DFT results

Calculations on the point defect Rh_Hf in hafnium zirconate (HfZrO4) in No. 4 (ordered compound, μ_i set to the pure elements) with HSE06 hybrid DFT (remark: an unsure finite-size correction; a hybrid suits this metal reservoir poorly; not checked against measurements) yield a formation energy with Fermi level at valence band top (charge -5) of 29.21 eV.